With LAK, we obtain for Cl_O in W(001)/o-Hf₀.₅Zr₀.₅O₂/W(001) (interface #1, 2.3 Å from the electrode's outermost atomic layer, first shell of 2 Hf and 1 W, 7.5×10¹³/cm²) (remark: one site in one model; includes a wider rearrangement of the stack; only its sign was checked against measurements) a shift in electron barrier height (positive if the EWF increases) of 0.18 eV.
With HSE, we obtain for an O vacancy in a stack of amorphous Al2O3 between Mo(110) electrodes with 6.2 more O per nm² (3.9 Å from the electrode's outer plane at interface 2, in the amorphous Al2O3, at a site bonded to 3 Al, 8.9×10¹³ per cm²) (remark: one site in one model; includes a wider rearrangement of the stack; only its sign was checked against measurements) a shift in electron barrier height (positive if the EWF increases) of -0.40 eV.